We ran PBEsol on $\mathrm{V_{Pd}}$ (q = 0) in CePdSb$_2$ in P4/nmm (32-atom simulation cell) and found that its mean density of states in a window of roughly ±0.4 eV centred on E$_F$ is 2.027 states/eV per atom.

When Au$_3$Ag$_3$Al$_2$ in P$\bar{6}$2m is calculated with r2SCAN+D4, the mean density of states in a window of roughly ±0.4 eV centred on E$_F$ is 0.204 states/eV per atom.

We ran r2SCAN on $\mathrm{V_{Sb}}$ (q = 0) (next to 2 Sn and 2 Zn) in ZnGaSnSb$_3$ in Imm2 (30-atom simulation cell) and found that its mean density of states in a window of roughly ±0.4 eV centred on E$_F$ is 0.183 states/eV per atom.

We ran r2SCAN+SOC on $\mathrm{Cd_{Sn}}$ in Y$_6$CoSn$_2$ in P31m (1 of 6 replaced) and found that its mean density of states in a window of roughly ±0.4 eV centred on E$_F$ is 1.048 states/eV per atom.

When Ta substituting for W in W2ReO9 in Cmmm (1 in 4) is calculated with optB88-vdW, the mean density of states in a window of roughly ±0.4 eV centred on E$_F$ is 0.079 states/eV per atom.

When Ti$_{10}$ZnSb$_5$ in C2 is calculated with r2SCAN+SOC (remark: doubtful: the average over energy may be far from the value at the Fermi level itself, and can even change the other way), the mean density of states in a window of roughly ±0.4 eV centred on E$_F$ is 0.838 states/eV per atom.

When Ta substituting for Nb in FeNbF6 in Fm-3m (1 in 4) is calculated with r2SCAN (remark: doubtful: the run may have ended in a false, metastable or unconverged electronic or spin state), the mean density of states in a window of roughly ±0.4 eV centred on E$_F$ is 0.524 states/eV per atom and the spin polarization around the Fermi energy is -99.60 %.

We ran r2SCAN on Mg$_4$La$_3$ in I4/mmm and found that its mean density of states in a window of roughly ±0.4 eV centred on E$_F$ is 0.941 states/eV per atom.